Computed values

| Crystal | Symmetry | Case | Functional | Remark | Result |
|---|---|---|---|---|---|
| non-crystalline In-Zn oxide of metal composition In:Zn = 1:3 | - | Zn atom (neighbours O at 1.89, 1.99, 2.00 and 2.02 Å; nearest metal Zn at 2.61 Å; 3.93 Å from the defect) at interstitial H (charge +1; as a hydroxyl; nearest metals Zn at 2.5 Å, In at 2.6 Å, Zn at 2.6 Å, Zn at 2.6 Å and Zn at 2.6 Å) | r2SCAN | such values missed their lab check; a learned potential made the glass | ⁶⁷Zn quadrupolar coupling constant C_Q -17.1 MHz; electric field gradient asymmetry parameter 0.69 |
| hydroxyl-covered monoclinic ZrO₂(-111) with a bridging OH density of 4.5 × 10¹⁴ cm⁻² | - | P atom (in C4H10O3P; bonded to 3 O and C) of reacted BuPO3H2 (split into C4H10O3P (on Zr) and H (on O)), θ = 0.75 nm⁻² | r²SCAN ΔSCF on r²SCAN+rVV10 geometries | not checked against measurements; other products may be lower | core-level P 2p3/2 binding-energy shift (relative to P bonded to 3 O and C in gaseous BuPO3H2) -1.44 eV; initial-state part of the P 2p3/2 shift (relative to P bonded to 3 O and C in gaseous BuPO3H2) -0.05 eV; final-state (screening) part of the P 2p3/2 shift (relative to P bonded to 3 O and C in gaseous BuPO3H2) -1.39 eV |
| Ge dangling bond backed by two Si and one Ge near the interface of SiO₂ on relaxed Si₀.₅Ge₀.₅(001) | - | 0.9 angstroms inside the Si₀.₅Ge₀.₅ from interface 1 | HSE06 | one site in one model | integrated spin density in charge state +1 0.00 Bohr magnetons; nearest-neighbor distance of the Ge atom, to Si, charge state +1 2.398 Å; IAO partial charge on Ge (charge state +1) 0.17 e |
| rhombohedral ZnInGaO₄ | R3m, No. 160 | Si(Zn) defect | r²SCAN with HSE06 band edges + a hydrogenic model with r²SCAN's band mass | the host's gap may be too narrow | (2+/1+) double donor level above the valence band 2.92 eV; (2+/1+) double donor level below the conduction band 0.11 eV; (1+/0) donor level above the valence band 3.00 eV; (1+/0) donor level below the conduction band 0.03 eV |
| wurtzite ZnO | P6₃mc, No. 186 | Mn(Zn) defect, charge state +1, S = 2, approximately Cs symmetry | DD-PBE0 on HSE06 geometries | - | total spin-up minus spin-down population of the Mn atoms 3.72 electrons; total spin-up minus spin-down population of the O atoms 0.23 electrons; total spin-up minus spin-down population of the Zn atoms 0.04 electrons |
| a-TiO₂ with a surface OH coverage of 4.1 per nm² | - | tricarbonyl(trimethylenemethane)ruthenium adsorbed on a full inhibitor layer of ethanol (bound by EtOH + OH* → C2H5O* + H2O; 4.1 per nm²), less one molecule per cell,, 1.46 nm² supercell, gas pressure 10 Pa | transition-state theory on HSE06-D3(BJ)//r²SCAN+rVV10 | not checked against measurements; one patch of a glass that a learned potential made; with estimated vibrations | common logarithm of the fraction of sites occupied by the intact molecule at equilibrium at 250 °C, disregarding reactions -7.3 |
| amorphous mixed oxide of indium, gallium and zinc in the atomic proportions 10:1:1 | - | O atom (bonded to 3 In; to 3 In and 1 Zn without the defect; 2.61 Å from the defect) at an O vacancy (charge +2; the missing O was bonded to 3 In; nearest metals In at 1.9 Å, In at 2.2 Å, In at 2.6 Å, In at 3.5 Å and In at 3.7 Å) | r2SCAN | such values missed their lab check; a learned potential made the glass; the structure isn't a minimum in HSE06; includes a lasting rearrangement of the glass | C_Q (e²qQ/h) of ¹⁷O 4.74 MHz; electric field gradient asymmetry parameter 0.35 |
| neutral B atom interacting with a neutral Cs atom in vacuum | - | lowest-energy state found, zero impact parameter, as a function of c.m. collision energy | scalar-relativistic ωB97M-V | not checked against measurements | apsis of the collision at 3000 eV 0.260 Å |
| gas-phase reaction CH3CH2SH + Si(OH)3(Si(OH)3) → SiH(OH)3 + Si(OH)3(SCH2CH3) | - | second reactant: a molecular model of an oxygen vacancy, which is an Si-Si bond; surface modeled: silica | PW6B95-D3(BJ)//ωB97X-D3(BJ) | not checked against measurements | ΔH‡(298 K) relative to separated reactants on the singlet surface 158.6 kJ mol⁻¹ |
| Mo(cyclo[C(CH2CH2)CHCHCHCH])(EtCp) adsorbed on Mo(110) | - | - | rev-vdW-DF2 | - | net charge of the adsorbed species by Bader analysis -2.42 e; ΔΦ upon adsorption (1 adsorbate per 1.75 nm²) -1.17 eV; highest adsorbate normal-mode frequency (harmonic approximation) 3049 cm⁻¹ |
| TiN(111), with a full layer of NH in the places of the next N | - | reaction N-H* + Hf(NMe2)4 → N-Hf(NMe2)3* + HNMe2 (first ligand exchange), 0.93 nm² cell | r²SCAN+rVV10 | not checked against measurements | energy of adsorption before reaction, with negative values for bound states -0.93 eV; ΔE_rxn from the separated reactants to the separated products -0.92 eV; reaction energy at the most stable site found, from separated reactants to separated products -1.50 eV; reaction energy ΔE, separated reactants → adsorbed products (before desorption) -0.29 eV |
| hydroxylated monoclinic HfO2(001), with 7.6 bridging OH per nm² | - | recoil ejection of OH from the surface, 7.952 eV of recoil energy imparted along the outward normal to the entire OH moiety, attached via 2 O–Hf bonds with its O lying 0.51 Å beneath the topmost atom, 1.06 nm² simulation cell, 0 K, single run | r²SCAN molecular dynamics | - | restoring force on OH at 5.79 fs 3.07 eV/Å; restoring force on OH at 12.15 fs 2.93 eV/Å; restoring force on OH at 19.34 fs 2.20 eV/Å; restoring force on OH at 26.09 fs 1.66 eV/Å; restoring force on OH at 35.02 fs 1.22 eV/Å; restoring force on OH at 45.38 fs 0.76 eV/Å |